Task: estimate the DFT-PBEsol result for a (10-10)-oriented film of Ba₅Ca (film thickness ca. 13 Å, Miller–Bravais indices {11-20} in the hexagonal parent, La substitution at the outermost Ba positions).
Answer: work function 2.86 eV

Task: estimate the DFT (LDA) result for the (100) ScNi₂B₂C surface (space group I4/mmm) (5.0 Å thick film).
Answer: work function 4.41 eV

Task: estimate the DFT-PBEsol result for the (010) Si₂CGe surface (space group C2/m) (3.5 Å thick film).
Answer: work function 4.74 eV

Task: estimate the optPBE-vdW result for a (010)-oriented film of Hf₃Ti₂In (thickness ≈ 13 Å, indexed as {110} in the underlying tetragonal cell, Zr substituted for the outermost Ti).
Answer: work function 4.34 eV

Task: estimate the DFT-HSE06 result for the (110) surface of La2NiGa6 (space group Fm-3m) (12.5 Å film).
Answer: work function 3.92 eV

Task: estimate the DFT-r2SCAN result for the (0001) Pd₃Te₂ surface (space group R32) (7.9 Å thick film).
Answer: work function 5.21 eV

Task: estimate the DFT-HSE06 result for a (11-20)-oriented film of NbPtCu (ca. 9 Å thick, outermost copper exchanged for lithium).
Answer: work function 4.39 eV

Task: estimate the DFT-HSE06 result for the (110) Ta₄Al₅ surface (space group I4/mmm) (12.5 Å thick film).
Answer: work function 4.53 eV

Task: estimate the DFT-HSE06 result for the (010) surface of Y3GeTe2 (space group C2/m) (12.7 Å film).
Answer: work function 3.32 eV

Q: What does DFT-PBEsol give for the (10-11) Co₂Ag surface (space group P-3m1) (4.5 Å thick film)?
A: The work function is 4.89 eV.

Q: What does optB88-vdW give for the (110) Mg₃Ir₂Ag surface (space group P4/mmm) (9.0 Å thick film)?
A: The work function is 4.57 eV.

Q: What does DFT-PBEsol give for the (110) Ag₅Cu₂ surface (space group I4/mmm) (10.0 Å thick film)?
A: The work function is 4.41 eV.

Q: What does optB88-vdW give for the (101) surface of PtTe (space group P42/mmc) (6.8 Å film)?
A: The work function is 5.12 eV.

Q: What does DFT-r2SCAN give for the (110) Ta₈Zn surface (space group I4/mmm) (13.6 Å thick film)?
A: The work function is 4.92 eV.

Q: What does DFT-r2SCAN give for the (110) surface of Mg4ScZn5 (space group P4/mmm) (4.6 Å film) (remark: doubtful: the cells may differ in a second way, such as a distortion that only some of them made, so their differences needn't come from the stated change)?
A: The work function is 3.63 eV.

Q: What does DFT-r2SCAN give for the (110) InSnBi surface (space group F-43m) (5.2 Å thick film)?
A: The work function is 4.30 eV.

Task: estimate the DFT (LDA) result for a (10-10)-oriented film of Sr₅Mg (approximately 12 Å in thickness, {11-20}-oriented with respect to the parent hexagonal axes).
Answer: work function 1.17 eV

Q: What does DFT-HSE06 give for the (110) Hf₄CoAg surface (space group P4/mmm) (6.7 Å thick film) (remark: doubtful)?
A: The work function is 3.99 eV.

Q: What does DFT (LDA) give for the (110) surface of TiWN (space group I41md) (4.5 Å film)?
A: The work function is 4.06 eV.

Q: What does r²SCAN+SOC give for the (100) HfZrNb₂Si₂ surface (space group I4mm) (5.7 Å thick film)?
A: The work function is 3.91 eV.

Task: estimate the DFT-r2SCAN result for a (010) film of NiYb (about 10 Å thick) (remark: doubtful).
Answer: work function 3.32 eV

Task: estimate the DFT-r2SCAN result for Cl substituting for F in a sheet of TiF (1 in 18).
Answer: work function 4.09 eV

Q: What does DFT-PBEsol give for a (001)-oriented film of HfNb₆Mo₂ (about 9 Å thick, orientation given in the ordered crystal's axes, with vanadium in place of the outermost niobium)?
A: The work function is 3.82 eV.

Task: estimate the DFT-r2SCAN result for the (100) TaW₄ surface (space group I4/m) (7.1 Å thick film).
Answer: work function 4.42 eV